Within B3LYP-D4/C-PCM with no outer waters, aqueous [Ti(C2H3O3)(OH)(H2O)4]²⁺ (octahedral, singlet, ligand bound by 1 alcohol O, protonated at carboxyl O; ligand, in any protonation state: glycolate) is found to have a O-H bond length of the most positive H of 0.973 Å, a zero-point energy of 448.8 kJ/mol and a coordination number of Ti of 6. [La(C6H5O7)(OH)(H2O)5]- in aqueous media (square antiprismatic, singlet, ligand bound by 2 carboxyl O, protonated at alcohol O; ligand, in any protonation state: citrate) was studied in B3LYP-D4/C-PCM with no outer waters, where its O-H bond length of the most positive H equals 0.970 Å, its zero-point energy equals 653.1 kJ/mol and its coordination number of La equals 8.